First-principles data

| Compound | Symmetry | Case | Theory | Remark | Change in work function (Φ − Φ_clean) [eV] |
|---|---|---|---|---|---|
| Cu | Fm-3m | solute Mg on the (100) surface, unreconstructed, with the step along [011], on the vicinal (9 -1 1) surface with terraces 11.4 Å wide, one Mg per 7.6 Å of step, with Mg as an adatom on the terrace | PBEsol | converged only to about 0.04 eV | -0.63 |